Computed values

Q: What does LAK give for ZrTiSe₂Te₂ in P2/m (-2.4% equibiaxial strain in (001), other strain components zero)?
A: The density of states within about 0.2 eV of the Fermi energy is 0.245 states/eV per atom.

Q: What does MEAM (force field) give for ZrAg in R-3m?
A: The bulk modulus B0 is 95 GPa.